First-principles data

ωB97X-D3(BJ) run on gas-phase TS connecting the reactants C₆H₅NH₂ and SiH(OSiH₃)₃ with the products H₂ and Si(OSiH₃)₃(NHC₆H₅), singlet path; second reactant: a molecular model of a hydride; surface modeled: silica finished: imaginary frequency ν‡ (absolute value) = 839 cm⁻¹, net Hirshfeld charge on the first reactant moiety = 0.33 e